Computed values

HSE06@PBE gives Ga4AlAs5 (space group Imm2) (uniaxial strain ε = -2.25% along [100]) a theoretical VBM–CBM gap of 1.41 eV. In experiments on Al0.2Ga0.8As (alloy, F-43m), the band gap is 1.76 eV (film, low temperature, -400 mV bias, photocurrent onset).

PBE+D3(BJ) predicts that SbVBi2I2 (space group P-6m2) has a theoretical VBM–CBM gap of 0.00 eV.